LiAg3F6 (R-3) was studied in r2SCAN, where its formation energy equals -1.59 eV per atom. Within r2SCAN, Na3LaO4 (P63/mmc) is found to have a formation energy of -2.01 eV per atom. Within r2SCAN, Ba4Fe3TiO12 (Cm) is found to have a formation energy of -2.55 eV per atom. Within r²SCAN+rVV10, KBOS (Ima2) is found to have a formation energy of -1.73 eV per atom. BaAg2KTe4 (I4mm) was studied in r²SCAN+rVV10, where its formation energy equals -0.87 eV per atom. Within r2SCAN, ReMoTaB6 (P3m1) (no spin) is found to have a formation energy of -0.50 eV per atom. Within r²SCAN+U, Fe2F5·2H2O (Imma) is found to have a formation energy of -1.91 eV per atom. Within r2SCAN, ReVSc (Imma) is found to have a formation energy of -0.22 eV per atom. LiYS2 (R-3m) was studied in r²SCAN+rVV10, where its formation energy equals -2.14 eV per atom. Within HSE06, LiSi2N3 (Pna21) is found to have a formation energy of -1.18 eV per atom. Sr2ThF8 (I4/mmm) (no spin) was studied in r²SCAN+rVV10, where its formation energy equals -4.32 eV per atom. Within r²SCAN+rVV10, Cs5I4Br (Imm2) is found to have a formation energy of -1.83 eV per atom.